First-principles data

| crystal | symmetry | method | onset of direct absorption at 1 per μm [eV] | theoretical onset above band gap [eV] | onset of direct absorption at 10 per μm [eV] | direct absorption at 589 nm [per μm] | efficiency of an ideal solar cell 0.5 μm thick by direct absorption [%] |
|---|---|---|---|---|---|---|---|
| C10H12Cl2CuN4O2 | P-1 | r2SCAN+rVV10 shifted to the HSE06 gap | 3.35 | 0.03 | 4.89 | 0.00 | 0.7 |